First-principles data

Ba2Sr3CaMg2Si4O16 [P3m1] | DFT-r2SCAN | B/G 1.69 | longitudinal sound velocity v_L 6.60 km s⁻¹ | transverse acoustic velocity 3.80 km s⁻¹ | average speed of sound 4.22 km s⁻¹ | Debye temperature (Θ_D) 535 K | minimum lattice thermal conductivity κ_min 1.4 W/(m K)
MgV₄O₈ [Pm] | r2SCAN+U | B/G 2.06 | longitudinal sound velocity v_L 7.16 km s⁻¹ | transverse acoustic velocity 3.89 km s⁻¹ | average speed of sound 4.33 km s⁻¹ | Debye temperature (Θ_D) 588 K | minimum lattice thermal conductivity κ_min 1.7 W/(m K)